Q: What does r²SCAN+SOC give for a neutral missing aluminum atom (next to 6 Al and 6 Ti) in rhombohedral Al2C3Ti4W (space group R3m) (40-atom cell)?
A: The DOS within ~0.4 eV of EF is 0.427 states/eV per atom.

Task: estimate the r2SCAN result for yttrium incorporated on the calcium sublattice in tetragonal Ca2MgPd3Sb4 (space group P-4m2) (1 in 8).
Answer: DOS within ~0.4 eV of EF 0.330 states/eV per atom

Task: estimate the r2SCAN result for monoclinic MoSi2TiV2 (space group Pm).
Answer: DOS within ~0.4 eV of EF 0.674 states/eV per atom, G_VRH 47.21 GPa, E_Hill 130.6 GPa, VRH Poisson's ratio 0.383, longitudinal wave speed cL in a polycrystal 6.422 km s⁻¹ and polycrystalline transverse sound velocity 2.799 km s⁻¹

Task: estimate the PBEsol result for tungsten incorporated on the silicon sublattice in D88 Si3Ti5 (1 in 12).
Answer: DOS within ~0.4 eV of EF 0.786 states/eV per atom